Computed values

DFT-r2SCAN predicts that Sc3Hf4N8 (#12) has a bulk modulus B of 221 GPa.